DFT results

Calculations on In$_{2}$Cd$_{2}$Zn$_{3}$S$_{8}$ in F222 (-1.2% biaxial strain in the (001) plane) with PET-OMat-S+D3(BJ) (machine-learned potential) (remark: without LO-TO splitting) yield a highest zone-center phonon frequency of 333 cm⁻¹. With PET-MAD-S 1.6 (machine-learned potential), we obtain for WMgS$_{4}$ in P2/c (-3% biaxial strain in the (100) plane) (remark: without LO-TO splitting) a highest zone-center phonon frequency of 473 cm⁻¹. With DFT-PBEsol, we obtain for Ta3P5 in Cmcm (+3% biaxial strain in the (010) plane) (remark: doubtful: it relaxed to a cell whose proportions differ from the given one's by over 8%; without LO-TO splitting) a highest zone-center phonon frequency of 454 cm⁻¹. Calculations on In$_{3}$ZnSc$_{3}$Si$_{2}$ in P$\bar{6}$2m with PET-OMAD-S (machine-learned potential) (remark: without LO-TO splitting) yield a highest zone-center phonon frequency of 289 cm⁻¹. Calculations on AlCuRuNb in F$\bar{4}$3m with DFT-PBEsol (remark: without LO-TO splitting) yield a highest zone-center phonon frequency of 287 cm⁻¹. Calculations on LiLaAg2 in R-3m with DFT-PBEsol (remark: without LO-TO splitting) yield a highest zone-center phonon frequency of 368 cm⁻¹. With hybrid DFT (HSE06), we obtain for Ni$_{2}$ZrMg in Fm$\bar{3}$m (remark: without LO-TO splitting) a highest zone-center phonon frequency of 296 cm⁻¹. Calculations on CuScS$_{2}$ in P$\bar{4}$2$_{1}$m with r2SCAN+D3(BJ) (remark: without LO-TO splitting) yield a highest zone-center phonon frequency of 376 cm⁻¹.